alpha-Zr in P63/mmc, -3.6% biaxial strain in the (0001) plane
functional: ADP (force field)
lowest ω_opt(Γ) (< 0 if imaginary): 78.00 cm-1

GaN, -1% uniaxial strain along [0001]
functional: GGA-PBEsol
lowest ω_opt(Γ) (< 0 if imaginary): 136.2 cm-1
average electronic part of the relative permittivity: 5.818
orientationally averaged refractive index in the long-wavelength limit: 2.412
observed: unstrained GaN (P63mc): electronic permittivity = 5.5, refractive index = 2.5 (298 K)